{"compound": "Y₃TiO₆", "space_group": "R3", "method": "optB88-vdW", "remark": "doubtful: it includes the strain energy of another functional's geometry", "formation energy referenced to the R-3c phases of Y₂O₃ and Ti₂O₃ [meV atom⁻¹]": 72.54}
{"compound": "YTiO₃", "space_group": "R3c", "method": "DFT (PBEsol)", "remark": "doubtful: it includes the strain energy of another functional's geometry", "formation energy referenced to the R-3c phases of Y₂O₃ and Ti₂O₃ [meV atom⁻¹]": 32.84}